We ran r²SCAN+rVV10 on initially bare AlN(10-10), after replacing 1.1 N per nm² by 3 Cl each (periodic surface cell, 0.93 nm² in area) (remark: from a provisional projection) and found that its ICOHP(Cl-Al), mean for added Cl bonded to 1 Al is -7.37 eV and its mean BO(Cl–Al) by ICOBI, added Cl bonded to 1 Al is 0.86.